DFT results

When a free-standing (110) film of 6 cation layers cut from rutile (P42/mnm) GeO2 (2×1 cell, bare, doped with 2 La for Ge and 1 O vacancy per 36 Å² cell, dopants in the middle layers) is calculated with r²SCAN+rVV10 (remark: not checked against measurements), the mean La ECoN is 6.35, the average bond length around lanthanum is 2.462 Å, the ⟨q_Bader⟩ of La is 2.23 e, the minimum La–La separation is 3.70 Å, the minimum La–oxygen vacancy separation is 2.86 Å and the mean change in the vectors of bonds distant from the dopant sites is 0.02 Å. When a substrate-free Hf0.5Zr0.5O2 film 6 cation layers thick, cut parallel to the (101) plane of the tetragonal P42/nmc crystal (indexed on a 3.6 × 3.6 × 5.2 Å cell, Hf and Zr in alternate planes, with 2 H2O taken up on each face, doped with 2 La for Hf and 1 O vacancy per 45 Å² cell, dopants in the outermost cation layer at the face with the higher vacuum level before doping) is calculated with r²SCAN+rVV10 (remark: not checked against measurements; includes a lasting rearrangement of the host), the mean La ECoN is 6.85, the average bond length around lanthanum is 2.444 Å, the ⟨q_Bader⟩ of La is 2.17 e, the minimum La–La separation is 3.63 Å, the minimum La–oxygen vacancy separation is 2.51 Å and the mean change in the vectors of bonds distant from the dopant sites is 0.02 Å.